crystal; space group; system; theory; remark; workfunction [eV]
monoclinic Sr5Si4(0 1 0); C2/m, #12; t_film = 7.2 Å; HISS; -; 3.2
rhombohedral Sc4PdCu2Ga(10-10); R-3m, #166; t_film = 6.6 Å; GAM; -; 3.3
MgLa2Al; Fm-3m; (110) surface, 10.8 Å film; HSE12s; -; 3.1
PtSi; -; (100) film, about 8 Å thick, with Al for the outermost Si; DFT (PBEsol); -; 4.4
rhombohedral Bi2SbTe(11-20); R-3m, #166; t_film = 11.5 Å; rev-vdW-DF2; doubtful; 4.4
CsCl-type ScIr(1 1 0); -; t_film = 6.8 Å; hybrid DFT (HSE06); -; 4.3
Au3Ag8; -; (100) film, about 9 Å thick ({510} on the underlying cubic axes); hybrid DFT (HSE06); -; 4.1
RuRh2; I4/mmm; (001) surface, 5.7 Å film; HISS; -; 4.5
monoclinic IrSnSe(1 1 0); P2_1/c, #14; t_film = 8.6 Å; hybrid DFT (HSE06); -; 5.3
tetragonal YIr4Ga6(0 0 1); I-42m, #121; t_film = 9.2 Å; MS0; -; 4.7
orthorhombic SrCaPdGa(1 1 0); Amm2, #38; t_film = 10.7 Å; HSEsol; -; 3.1
orthorhombic ScAg2Zn(0 1 0); Cmcm, #63; t_film = 10.2 Å; SG4; -; 3.4
SrMg2Au; Cmcm; (110) surface, 16.4 Å film; hybrid DFT (HSE06); -; 3.4
tetragonal TiGa(0 0 1); I4_1/amd, #141; t_film = 19.2 Å; SCAN+rVV10; -; 3.8
Mn2Rh3Ge; -; (010)-oriented slab, approximately 13 Å thick, indexed in the ordered unit cell, with Fe on the outermost Mn sites; DFT (r2SCAN); -; 4.8
tetragonal MgY5Sc4(1 1 0); P4/mmm, #123; t_film = 9.7 Å; HISS; -; 2.8
tetragonal Pd5Ag4(1 0 0); I4/mmm, #139; t_film = 12.6 Å; hybrid DFT (HSE06); -; 4.6
monoclinic NiNbO4(0 0 1); C2/m, #12; t_film = 12.2 Å; DFT (PBEsol); doubtful; 6.1
orthorhombic Ag5Al(0 1 0); Cmmm, #65; t_film = 6.0 Å; DFT (PBEsol); doubtful; 4.5
monoclinic Ca2PdAu(0 1 0); P2_1/m, #11; t_film = 6.7 Å; WC; -; 2.7
rhombohedral SrAgIn2(11-20); R-3m, #166; t_film = 9.3 Å; DFT (r2SCAN); -; 3.7
cubic TiVCrMn(1 1 0); F-43m, #216; t_film = 8.2 Å; r²SCAN-L; -; 4.6
tetragonal LaIr2GeSi(1 0 0); I4mm, #107; t_film = 12.4 Å; r²SCAN+SOC; -; 4.2
orthorhombic SnGeTe3(0 1 0); Ima2, #46; t_film = 12.6 Å; HSE12; doubtful; 4.6
tetragonal NbRhAu(1 1 0); I4mm, #107; t_film = 4.7 Å; r²SCAN+SOC; -; 4.7
tetragonal Sc5Au4In(1 0 1); P4/mmm, #123; t_film = 6.6 Å; hybrid DFT (HSE06); -; 3.6
tetragonal TiNb2Mo3(1 1 0); P4/mmm, #123; t_film = 9.0 Å; DFT (r2SCAN); -; 4.5
InGa3; I4/mmm; (100) surface, 8.1 Å film; DFT (r2SCAN); -; 4.2
orthorhombic Zr3AuC(1 1 0); Cmcm, #63; t_film = 12.9 Å; DFT (r2SCAN); -; 3.1
orthorhombic VWMo2Si8(0 1 0); Cmm2, #35; t_film = 3.9 Å; DFT (PBEsol); -; 4.4
monoclinic AuCuF6(1 1 0); P2_1/c, #14; t_film = 8.6 Å; vdW-DF2; -; 8.3
hexagonal Ti2Al(10-10); P6_3/mmc, #194; t_film = 3.9 Å; r²SCAN+rVV10; -; 4.0